Computed values

## vanadium monohydride (VH) [No. 66]
GGA-PBEsol results
volume: 7.7 Å³/atom

## RhAsS [P213]
MS-B86bl results
volume: 16.3 Å³/atom

## SnInTi<sub>6</sub> [No. 187]
GGA-PBEsol results
volume: 17.4 Å³/atom

## Ga<sub>2</sub>Zn<sub>2</sub>Mg<sub>2</sub>Sr [No. 166]
r²SCAN results
volume: 21.2 Å³/atom

## LiScBa<sub>2</sub>O<sub>4</sub> [No. 123]
r2SCAN+D3(BJ)-ATM results
volume: 16.8 Å³/atom

## AlGaSrSe₄ [P4/nbm, no. 125]
GGA-PBEsol results
volume: 26.0 Å³/atom

## RbLiTe [P4/nmm]
GGA-PBEsol results
volume: 31.4 Å³/atom

## Zr2AgAl [P4/mmm], +0.5% uniaxial strain along [110]
HSE results
volume: 19.4 Å³/atom

## InSn3C3N [Pm]
GGA-PBEsol results
volume: 15.8 Å³/atom

## PtPdSb<sub>2</sub> [No. 164]
HSE results
volume: 20.5 Å³/atom

## GaSCl [P21/m]
HSE06+D3 results
volume: 25.7 Å³/atom

## NbMgSb [No. 129]
GGA-PBEsol results
volume: 21.0 Å³/atom

## Nb2CuCS2 [P3m1]
HSE results
volume: 14.6 Å³/atom

## ZnPtSr<sub>2</sub> [No. 160]
r2SCAN+SOC results
volume: 33.1 Å³/atom

## HgZn<sub>2</sub>AgMg<sub>2</sub> [No. 12]
BEEF-vdW results
volume: 19.6 Å³/atom

## Sn<sub>4</sub>CuPd<sub>2</sub> [No. 166], at p = 3 GPa
HISS results
volume: 20.0 Å³/atom

## La<sub>4</sub>MgCa<sub>5</sub> [No. 10]
HISS results
volume: 40.6 Å³/atom

## ordered In<sub>0.5</sub>Ga<sub>0.5</sub>S [No. 140]
DFT-LDA results
volume: 21.6 Å³/atom

## RhPTe [P213]
GGA-PBEsol results
volume: 18.1 Å³/atom

## ZnSr<sub>2</sub>Te<sub>2</sub>F<sub>2</sub> [No. 115], +1.2% biaxial strain parallel to (100)
SevenNet-0+D3(BJ) (machine-learned potential) results
volume: 24.0 Å³/atom

## Ag<sub>3</sub>Pt [No. 221], at p = 8 GPa
EAM (force field) results
volume: 15.2 Å³/atom

## Cu<sub>3</sub>Y<sub>2</sub>LaO<sub>6</sub> [No. 12]
r²SCAN results
volume: 16.2 Å³/atom

## Zn<sub>3</sub>LaMg<sub>2</sub> [No. 191]
GGA-PBEsol results
volume: 19.8 Å³/atom

## AlCuMo<sub>3</sub>Nb<sub>3</sub> [No. 25]
PET-OMat-S (machine-learned potential) results
volume: 16.2 Å³/atom